Task: estimate the GGA-PBE result for ordered W0.5Mo0.5N [#164] (ε_[0001] = +1.5%, uniaxial).
Answer: density of states within about 0.2 eV of the Fermi level 0.465 states/eV per atom, mean Fermi velocity 7.110 10⁵ m/s, energy relative to the unstrained cell 4.573 meV/atom and uniaxial stress, positive in tension 10.03 GPa

Q: What does GGA-PBEsol give for BaEuNi4P4 [#12] ((100) in-plane biaxial strain of -1.2%)?
A: The magnetic moment is 0.7 μB/atom.

Q: What does GGA-PBEsol give for CuPt-ordered In2PAs [R3m] (-2% biaxial strain in the (0001) plane)?
A: The energy relative to the unstrained cell is 9.523 meV/atom and the mean in-plane stress, positive in tension is -2.734 GPa.

Task: estimate the PET-OMat-S+D3(BJ) (machine-learned potential) result for niobium arsenide [#109] (ε_[100] = -1.5%, uniaxial).
Answer: energy relative to the unstrained cell 1.906 meV/atom and uniaxial stress, positive in tension -2.441 GPa

Task: estimate the PET-OMat-S (machine-learned potential) result for Co3NiSi8 [#12] (uniaxially strained by +2% along [100], zero transverse strain).
Answer: energy relative to the unstrained cell 3.512 meV/atom and uniaxial stress, positive in tension 4.129 GPa

Q: What does DFT-LDA give for TaMoIrAg [#25]?
A: The density of states within about 0.2 eV of the Fermi level is 0.742 states/eV per atom and the mean Fermi velocity is 3.657 10⁵ m/s.

Q: What does PET-MAD-S 1.6+D3(BJ) (machine-learned potential) give for ordered Cd0.25Zn0.75S [#156] ((10-10) in-plane biaxial strain of +1.5%)?
A: The volume is 21 Å³/atom.

Q: What does r²SCAN+rVV10 give for Th2N2BrCl [P21/m] (remark: doubtful)?
A: The hole mass (harmonic mean over directions) is 1.146 m_e.